Calculated properties

YRhZn2 (space group Cmcm)
functional: DFT-r2SCAN
absorption of a small sphere in water (400 to 700 nm): 19 μm²/μm³
absorption of a small sphere in water (700 to 1350 nm): 4.4 μm²/μm³

Ni4RhY (space group Cmmm)
functional: DFT-r2SCAN
absorption of a small sphere in water (400 to 700 nm): 15 μm²/μm³
absorption of a small sphere in water (700 to 1350 nm): 3.9 μm²/μm³